Computed values

Crystal	Space group	Case	Method	Remark	Result
(001)-oriented fcc Al surface	-	t<sub>film</sub> = 6.1 Å	DFT (LDA)	doubtful	density of states within about 0.2 eV of the Fermi level 0.400 states/eV per atom
(11-20)-oriented AgAl surface	P-6m2	t<sub>film</sub> = 8.9 Å	DFT (LDA)	doubtful	density of states within about 0.2 eV of the Fermi level 0.429 states/eV per atom
Nb2C	P-3m1	(10-10) surface, 13.6 Å film	DFT (PBE)	-	density of states within about 0.2 eV of the Fermi level 0.655 states/eV per atom
4H-Cu	-	-	PBE+D3	-	density of states within about 0.2 eV of the Fermi level 0.318 states/eV per atom; mean Fermi velocity 9.657 10⁵ m/s